Simulation summary

- MgNi4Al8 (C2/m), neutral Ni-on-Al antisite (14-fold site), 26-atom cell, from the pure elements: MACE-MPA-0 (machine-learned potential) defect formation enthalpy ΔHf -0.16 eV
- tungstenite (WS2) (P63/mmc), Er-on-W substitution, 1/8 substitution: SevenNet-l3i5+D3(BJ) (machine-learned potential) substitutional energy -0.43 eV
- cubic Al7Au (Fm-3m), Zn-on-Al substitution (next to 12 Al), 1/56 substitution: AM05 (remark: doubtful) DOS near EF (about ±0.4 eV) 0.383 states/eV per atom
- orthorhombic IrW3Ta4 (Pmmm), Hf-on-Ta substitution (next to 8 W), with 6.25% hafnium: GGA-PBEsol DOS near EF (about ±0.4 eV) 0.539 states/eV per atom
- tetragonal Pd2PtBa4 (I-42d), neutral vacancy on the Pt sublattice, 28-atom supercell: GGA-PBEsol DOS near EF (about ±0.4 eV) 0.556 states/eV per atom
- tetragonal AlRh2Mg2 (P4/mbm), Pb-on-Mg substitution, 1/12 substitution: HSE06 hybrid DFT DOS near EF (about ±0.4 eV) 0.235 states/eV per atom
- CsRbK2Ca4Sb4 (I4mm): DFT-LDA (remark: doubtful: it includes the strain energy of another functional's geometry) ΔE_mix vs. P4mm RbKCa2Sb2 and P4mm CsKCa2Sb2 0.333 meV/atom
- trigonal Co5Rh3Ru2 (P3m1), Ni-on-Ru substitution (site 2 of 2), with 25% nickel: GGA-PBEsol DOS near EF (about ±0.4 eV) 1.234 states/eV per atom, degree of spin polarisation around EF -10.10 %, net μ_spin per cell 17.89 μB, maximum spin magnetic moment on a single atom 1.783 μB
- rhombohedral Ga7Te10 (R32), Au-on-Te substitution (site 2 of 5), 1/20 substitution: r2SCAN+SOC (remark: doubtful: it includes the strain energy of another functional's geometry) substitutional energy 1.46 eV
- tetragonal GaAuBa4 (P4/mmm), La-on-Ba substitution (next to 5 Ba and 4 Ga), 1/16 substitution: r2SCAN+SOC substitutional energy -0.05 eV
- Hf6GaBi2 (P-62m), neutral Bi vacancy, 27-atom cell, from the pure elements: GGA-PBEsol defect formation enthalpy ΔHf 3.54 eV
- monoclinic Sn4Cu3CoAg2Ni6 (Cm): HSE06 hybrid DFT DOS near EF (about ±0.4 eV) 0.336 states/eV per atom, degree of spin polarisation around EF -4.62 %, maximum spin magnetic moment on a single atom 1.952 μB